First-principles data

Task: estimate the r2SCAN result for RuBaSbF in P4/nmm (without spin polarization).
Answer: mass per unit volume 6.88 g cm⁻³, E_coh 4.86 eV per atom and electronic density of states at the Fermi level N(E_F) 0.197 per eV per atom

Task: estimate the r2SCAN result for Ni4CoMn4Mg in P4/m.
Answer: mass per unit volume 7.17 g cm⁻³, E_coh 4.05 eV per atom and electronic density of states at the Fermi level N(E_F) 0.17 per eV per atom